Formula  Case  Theory  Remark  Result
a free-standing (110) film of 6 cation layers cut from tetragonal (P42/nmc) ZrO2  indexed on a 3.6 × 3.6 × 5.2 Å cell, with 1 × (3 O replaced by 2 N) on each face per 26 Å² cell  HSE06 on r2SCAN+rVV10 geometries  not checked against measurements; it may have no barrier to the lower form; only metastable; the k-mesh can miss a band edge  electron affinity (from the bulk band edge, face with the higher vacuum level) 3.32 eV; electron affinity (from the bulk band edge, face with the lower vacuum level) 1.48 eV
a free-standing (110) film of 10 cation layers cut from zinc blende (F-43m) AlN  indexed on a 4.4 × 4.4 × 4.4 Å cell, 2×2 cell, with 3 HF taken up on each face per 54 Å² cell  r2SCAN+rVV10  not checked against measurements; sensitive to the arrangement of H; the k-mesh can miss a band edge  electron affinity (from the bulk band edge, mean of both faces) 4.11 eV
unsupported 8-cation-layer (011) slab cleaved from ferroelectric o-Hf<sub>0.5</sub>Zr<sub>0.5</sub>O<sub>2</sub> (Pca21)  polar c axis, alternating Hf/Zr planes, Cl⁻ and H⁺ added to the positive and negative faces respectively, 1 of each per 37 Å² surface cell  HSE06 on r2SCAN+rVV10 geometries  not checked against measurements; sensitive to the arrangement of H; the k-mesh can miss a band edge  electron affinity (from the bulk band edge, polarization's positive face) 3.91 eV; electron affinity (from the bulk band edge, polarization's negative face) 1.08 eV
vacuum-separated HfO<sub>2</sub> (111) slab containing 5 cation layers and constructed from the monoclinic structure (space group P21/c)  NH-for-O exchange at a coverage of 4 per 49 Å² on each surface  r2SCAN+rVV10  not checked against measurements; sensitive to the arrangement of H; the k-mesh can miss a band edge  electron affinity (from the bulk band edge, mean of both faces) 1.10 eV
a free-standing (001) film of 10 cation layers cut from anatase (I41/amd) TiO2  bare  one-shot HSE06 on r2SCAN+rVV10 orbitals and geometries  not checked against measurements; one-shot gaps come out too wide in this compound; the k-mesh can miss a band edge  electron affinity (from the bulk band edge, mean of both faces) 3.87 eV